First-principles data

Crystal & Space group & System & Method & Remark & Result \\
\hline
Ba2CaO3 & C2/c & +3.6% shear strain between [001] and [010] & r²SCAN & - & mean NN distance 2.320 Å; minimum first-shell coordination distance d_min of O 2.183 Å; d_max from O to its first coordination shell 2.257 Å \\
Ga4NP3 & Pmm2, No. 25 & - & HSE & - & calculated E_gap 0.64 eV \\
HfTa & Fd-3m, No. 227 & - & HISS & - & average DOS within approximately ±0.2 eV of the Fermi level 1.246 states/eV per atom; mean Fermi speed 3.488 10⁵ m/s \\
ZrPtS2Se2 & Pm & - & r2SCAN+D3(BJ) & doubtful: the cell and its end members may not have kept one structure & ΔE_mix vs. P3m1 PtSSe and P3m1 ZrSSe 79.07 meV/atom \\